DFT results

Compound & Space group & System & Functional & Result \\
\hline
MgZn3SeTe3 & Amm2 & - & PET-OMat-S (machine-learned potential) & formation energy -0.6 eV per atom \\
Ag3Cu5 & Cm & on the lattice of Ag3Al5 & r²SCAN & density of states within about 0.2 eV of the Fermi level 0.290 states/eV per atom \\